* tetragonal Ir1 Rh2 Zn1 (I4/mmm), Pt-on-Ir substitution, sublattice concentration 1/8: DFT-PBEsol electronic density of states near the Fermi level (within about 0.4 eV) 0.803 states/eV per atom
* orthorhombic Bi1 Pd14 Pt1 (Amm2), neutral Pt-on-Pd antisite defect (site 7 of 7), supercell of 32 atoms: r2SCAN+rVV10+SOC electronic density of states near the Fermi level (within about 0.4 eV) 1.399 states/eV per atom
* orthorhombic As1 B3 P2 (Pmm2), neutral As-on-B antisite defect (site 3 of 4), vs. pure elements, 24 atoms/cell: SevenNet-l3i5 (machine-learned potential) defect formation enthalpy ΔHf 1.46 eV
* orthorhombic calcium zirconate: DFT-HSE06 computed maximum gap around the Fermi energy 5.676 eV, computed highest occupied to lowest unoccupied eigenvalue gap 5.676 eV
* Zn2HgS3 (Cmc21): PET-OMat-S (machine-learned potential) Debye temperature from elastic wave velocities 260.6 K
* tetragonal Al4 Sc1 Y5 (P4/mmm), (110) surface, 5.0 Å thick film: r2SCAN+SOC (remark: doubtful) electronic density of states near the Fermi level (within about 0.2 eV) 0.969 states/eV per atom
* hexagonal Au2 Sn3 (P6_3/mmc), (0001) surface, 19.7 Å thick film: r2SCAN+rVV10 (remark: doubtful: it includes the strain energy of another functional's geometry) surface energy σ 0.71 J m⁻²
* tetragonal Mn1 Ni5 Pt4 (P4/m): SevenNet-l3i5 (machine-learned potential) formation energy per atom -0.10 eV atom⁻¹
* Ga5P2Sb3 (Imm2), (100) surface, 8.3 Å film: r2SCAN+D3(BJ)-ATM surface energy σ 0.72 J m⁻²
* monoclinic Pt3Si, (110) surface, 13.6 Å thick film: DFT-r2SCAN computed Eg 0.00 eV
* AlGaNb2O8 (Cm): DFT-HSE06 ΔH_mix relative to GaNbO4 (C2/m) and AlNbO4 (C2/m) 5.251 meV/atom
* gamma-zirconium monohydride (P4_2/mmc), (101) surface, 10.8 Å thick film: DFT-PBEsol computed Eg 0.00 eV
* cubic silver tetracyanoborate (AgBC4N4) (P-43m), Zn-on-B substitution, sublattice concentration 1/4: DFT-PBEsol substitution energy 3.33 eV
* Ag5 Al1 La6, (010) slab, t_film ≈ 8 Å, surface ∥ parent {110}_cubic: HSE12s workfunction 3.01 eV
* tetragonal Fe1 Mn1 S2 (P-4m2): r2SCAN+SOC electronic density of states near the Fermi level (within about 0.2 eV) 0.895 states/eV per atom, maximum spin magnetic moment on a single atom 3.608 μ_B, magnitude of the largest atomic orbital magnetic moment 0.058 μ_B
* AlB3N4 (R3m), (11-20) surface, 4.0 Å film: BEEF-vdW valence band maximum below the vacuum level 5.55 eV